LAK run on RbCdHg3As3 (Pmm2) (remark: doubtful: it includes the strain energy of another functional's geometry) finished: mixing energy relative to RbHg4As3 and RbCd4As3 in the P4/mmm structure = 34.16 meV atom⁻¹